DFT results

With harmonic transition-state theory on optB88-vdW//rev-vdW-DF2, we obtain for the reaction of adsorbed TaHF₄ with adsorbed H to form adsorbed TaF₄ and adsorbed H₂ on the Al-terminated (110) facet of Al₃Ta (remark: the same calculation in rev-vdW-DF2 missed its lab check on barriers) a base-10 logarithm of the per-site forward rate constant in s⁻¹ at 200 °C and unit coverages of 5.3, a base-10 logarithm of the per-site forward rate constant in s⁻¹ at 300 °C and unit coverages of 6.7, a base-10 logarithm of the per-site forward rate constant in s⁻¹ at 400 °C and unit coverages of 7.6 and a 300 °C reverse rate constant per site at unit coverages, log10(k/s⁻¹) of 4.0.